Computed values

According to DFT (PBEsol), PdTi₂Sb₃ [P4̄m2] (remark: without LO-TO splitting) has a highest phonon wavenumber at q = 0 (without LO–TO splitting) of 230 1/cm.
At the DFT (PBEsol) level, SrH2CaO2BrCl [Cm] (remark: without LO-TO splitting) shows a highest phonon wavenumber at q = 0 (without LO–TO splitting) of 3676 1/cm.